At the hybrid DFT (HSE06) level, a pair made of gold at a substitutional site and tellurium at a substitutional site in Si-I (charge +1, spin 1, about C3v symmetry, nucleus: Si with 3 Si at 2.32 to 2.34 Å and 1 Au at 2.40 Å, 2.4 Å from the atom with the most spin, mean of 3 alike) (remark: the ground state is unsure; the isotropic part lacks core polarization) shows a ²⁹Si Fermi contact term of -40.7 MHz and a ²⁹Si anisotropic hyperfine parameter b (with A∥ = a + 2b) of -15.5 MHz.
According to HSE06-D3(BJ)//r²SCAN+rVV10, the reaction Hf(CO)* + CO(g) → Hf(CO)2* at a top Hf atom (originally bonded to 6 F; already out on the surface, 6.3 Å from its lattice site) on fluorinated monoclinic HfO2(-111), with 18.3 F per nm² (in a rebuilt form of the surface, 1.31 nm² cell) (remark: not checked against measurements; a state may be metastable; the surface has many rebuilt forms, and lower ones may exist; the surface is metastable, as it has a lower form) has a ΔE_rxn for the ligand-uptake step of -0.34 eV.
According to DFT (PBEsol), a pair made of an arsenic dopant on a phosphorus site and a phosphorus vacancy defect in zinc-blende GaP (F-43m) (in the lowest form on its migration path) (remark: a rival form or path lies close; not checked against measurements) has a defect relaxation volume in charge state -1 at E_F = E_VBM of -18.2 Å^3 and a relaxation volume (charge state -1, electron reservoir at the CBM) of -14.8 Å^3.
According to hybrid DFT (HSE06), Be on Ga's site next to Sn on Ga's site in β-Ga2O3 (C2/m) (in its lowest form at each charge) (remark: the supercell may bias an open shell's anisotropy; not checked against measurements) has a formation enthalpy change ΔH_f of the defect (q = +1, E_F = E_VBM) at -1.5% hydrostatic volumetric strain of -7 meV, a formation enthalpy change ΔH_f of the defect (q = +1, E_F = E_VBM) at +1.5% hydrostatic volumetric strain of 2 meV, a strain-induced shift in formation energy under -2% in-plane biaxial strain on (001), q = +1, E_F = E_VBM of -89 meV, a strain-induced shift in formation energy under +2% in-plane biaxial strain on (001), q = +1, E_F = E_VBM of 164 meV, a change in defect formation energy at -1% strain under uniaxial stress along [100], charge state +1, Fermi level at the VBM of -17 meV and a change in defect formation energy at +1% strain under uniaxial stress along [100], charge state +1, Fermi level at the VBM of 18 meV.
According to DD-PBE0 on HSE06 geometries, Te on O's site in monoclinic ZrO2 (P21/c) (charge -1, spin 1/2, on the O site with 3 Zr at a mean 2.09 Å, about C1 symmetry, nucleus: Zr with 7 O at 2.06 to 2.26 Å, 3.22 Å from the atom with the most spin) has an atomic spin population (Voronoi partitioning) of 0.044 electrons.
According to DFT (PBEsol), randomly placed Si vacancies in TiSi (Pnma) (6.2 per 100 lattice sites, or 12% of the Si sites, begun with parallel moments) (remark: relaxed without spin) has an electronic density of states at the Fermi energy, N(E_F) of 0.72 states/(eV atom).
At the PBE0-D3(BJ)//ωB97X-D3(BJ) level, the reactant complex of the gas-phase ligand exchange WH3Br2 + BH3 → WH4Br + BH2Br (doublet) (remark: not checked against measurements; strong spin-orbit coupling is left out) shows an enthalpy relative to the separated reactants at 298 K of -173.8 kJ/mol.
According to DD-r²SCAN, a pair made of a tin dopant on a zinc site and interstitial hydrogen in B4 ZnO (net spin 1 μB at charge +2 and 0 μB at charge +1) (remark: one charge is never the lowest (negative U); the pair isn't bound at some charges; such values missed their lab check) has a reorganization energy in charge state +2, from the optimized geometry of charge state +1 of 0.89 eV, a Huang–Rhys factor in charge state +2, starting from the geometry of charge state +1 of 28, an effective phonon energy at charge +2, +2/+1 configuration coordinate of 28 meV, a reorganization energy in charge state +1, from the optimized geometry of charge state +2 of 0.92 eV, a Huang–Rhys factor in charge state +1, starting from the geometry of charge state +2 of 27 and an effective phonon energy at charge +1, +2/+1 configuration coordinate of 30 meV.